{"compound": "TaPd2", "space_group": "Immm", "system": "(010) top surface, current along [100], single crystal with fully diffuse surfaces", "method": "r²SCAN + a Boltzmann size-effect model", "remark": "not checked against measurements; its bulk resistivity comes from a calculation that missed its lab check", "electrical resistivity as a 5 nm thin film at 295 K [μΩ-cm]": 23.3, "electrical resistivity as a 10 nm thin film at 295 K [μΩ-cm]": 18.0, "electrical resistivity as a 20 nm thin film at 295 K [μΩ-cm]": 15.3}
{"compound": "B19 AuCd", "space_group": "Pmma, No. 51", "system": "(001)-oriented single crystal, current in the (001) plane at 90° to [010], completely diffuse boundary scattering at the surfaces", "method": "r²SCAN + a Boltzmann size-effect model", "remark": "not checked against measurements; its bulk resistivity comes from a calculation that missed its lab check", "electrical resistivity as a 5 nm thin film at 295 K [μΩ-cm]": 14.7, "electrical resistivity as a 10 nm thin film at 295 K [μΩ-cm]": 11.0, "electrical resistivity as a 20 nm thin film at 295 K [μΩ-cm]": 8.87}
{"compound": "Au2GaMg", "space_group": "P63/mmc, No. 194", "system": "(10-11)-oriented single crystal, current in the (10-11) plane at 90° to [-12-10], completely diffuse boundary scattering at the surfaces", "method": "r²SCAN + a Boltzmann size-effect model", "remark": "not checked against measurements; its bulk resistivity comes from a calculation that missed its lab check", "electrical resistivity as a 5 nm thin film at 295 K [μΩ-cm]": 45.5, "electrical resistivity as a 10 nm thin film at 295 K [μΩ-cm]": 31.8, "electrical resistivity as a 20 nm thin film at 295 K [μΩ-cm]": 24.4}
{"compound": "RuScSi", "space_group": "Pnma, No. 62", "system": "J ∥ [010] on (001), single crystal, Fuchs-Sondheimer-type diffuse surfaces with p = 0", "method": "r²SCAN + a Boltzmann size-effect model", "remark": "not checked against measurements; its bulk resistivity comes from a calculation that missed its lab check", "electrical resistivity as a 5 nm thin film at 295 K [μΩ-cm]": 51.5, "electrical resistivity as a 10 nm thin film at 295 K [μΩ-cm]": 48.1, "electrical resistivity as a 20 nm thin film at 295 K [μΩ-cm]": 46.4}
{"compound": "CSnTi2 MAX phase", "system": "(0001)-oriented single crystal, current in the (0001) plane at 90° to [11-20], completely diffuse boundary scattering at the surfaces", "method": "r²SCAN + a Boltzmann size-effect model", "remark": "not checked against measurements; its bulk resistivity comes from a calculation that missed its lab check", "electrical resistivity as a 5 nm thin film at 295 K [μΩ-cm]": 15.3, "electrical resistivity as a 10 nm thin film at 295 K [μΩ-cm]": 13.2, "electrical resistivity as a 20 nm thin film at 295 K [μΩ-cm]": 12.0}
{"compound": "IrZr", "space_group": "Cmcm, No. 63", "system": "(010)-oriented single crystal, current in the (010) plane at 90° to [100], completely diffuse boundary scattering at the surfaces", "method": "r²SCAN + a Boltzmann size-effect model", "remark": "not checked against measurements; its bulk resistivity comes from a calculation that missed its lab check", "electrical resistivity as a 5 nm thin film at 295 K [μΩ-cm]": 26.3, "electrical resistivity as a 10 nm thin film at 295 K [μΩ-cm]": 21.0, "electrical resistivity as a 20 nm thin film at 295 K [μΩ-cm]": 17.8}
{"compound": "Ag2AlLi", "space_group": "Fm-3m, No. 225", "system": "no grain boundaries, completely diffuse surface scattering, orientation average", "method": "PBEsol + a Boltzmann size-effect model", "remark": "not checked against measurements; its bulk resistivity comes from a calculation that missed its lab check", "electrical resistivity as a 5 nm thin film at 295 K [μΩ-cm]": 12.3, "electrical resistivity as a 10 nm thin film at 295 K [μΩ-cm]": 8.67, "electrical resistivity as a 20 nm thin film at 295 K [μΩ-cm]": 6.65, "electrical resistivity as a 50 nm thin film at 295 K [μΩ-cm]": 5.37}
{"compound": "FeB-type HfSi", "system": "J ∥ [01-1] on (111), single crystal, Fuchs-Sondheimer-type diffuse surfaces with p = 0", "method": "r²SCAN + a Boltzmann size-effect model", "remark": "not checked against measurements; its bulk resistivity comes from a calculation that missed its lab check", "electrical resistivity as a 5 nm thin film at 295 K [μΩ-cm]": 48.3, "electrical resistivity as a 10 nm thin film at 295 K [μΩ-cm]": 34.0, "electrical resistivity as a 20 nm thin film at 295 K [μΩ-cm]": 25.9}
{"compound": "LaPd", "space_group": "Cmcm, No. 63", "system": "no grain boundaries, completely diffuse surface scattering, orientation average", "method": "RPBE + a Boltzmann size-effect model", "remark": "not checked against measurements; its bulk resistivity comes from a calculation that missed its lab check", "electrical resistivity as a 5 nm thin film at 295 K [μΩ-cm]": 34.9, "electrical resistivity as a 10 nm thin film at 295 K [μΩ-cm]": 27.9, "electrical resistivity as a 20 nm thin film at 295 K [μΩ-cm]": 24.3, "electrical resistivity as a 50 nm thin film at 295 K [μΩ-cm]": 22.3}
{"compound": "hcp Pb", "space_group": "P63/mmc, No. 194", "system": "no grain boundaries, completely diffuse surface scattering, orientation average", "method": "PBEsol + a Boltzmann size-effect model", "remark": "the phonons aren't converged; the lattice has imaginary phonons at 295 K in one or more functionals", "electrical resistivity as a 5 nm thin film at 295 K [μΩ-cm]": 23.0, "electrical resistivity as a 10 nm thin film at 295 K [μΩ-cm]": 18.8, "electrical resistivity as a 20 nm thin film at 295 K [μΩ-cm]": 16.6, "electrical resistivity as a 50 nm thin film at 295 K [μΩ-cm]": 15.3}
{"compound": "θ-CuGa2", "space_group": "P4/mmm", "system": "(110) top surface, current along [1-10], single crystal with fully diffuse surfaces", "method": "r²SCAN + a Boltzmann size-effect model", "remark": "not checked against measurements; its bulk resistivity comes from a calculation that missed its lab check", "electrical resistivity as a 5 nm thin film at 295 K [μΩ-cm]": 17.1, "electrical resistivity as a 10 nm thin film at 295 K [μΩ-cm]": 12.0, "electrical resistivity as a 20 nm thin film at 295 K [μΩ-cm]": 9.13}
{"compound": "Al2Pt3Sr", "space_group": "P6/mmm, No. 191", "system": "(0001)-oriented single crystal, current in the (0001) plane at 90° to [11-20], completely diffuse boundary scattering at the surfaces", "method": "PBEsol + a Boltzmann size-effect model", "remark": "not checked against measurements; its bulk resistivity comes from a calculation that missed its lab check; the lattice has imaginary phonons at 295 K in one or more functionals", "electrical resistivity as a 5 nm thin film at 295 K [μΩ-cm]": 50.5, "electrical resistivity as a 10 nm thin film at 295 K [μΩ-cm]": 40.0, "electrical resistivity as a 20 nm thin film at 295 K [μΩ-cm]": 33.7}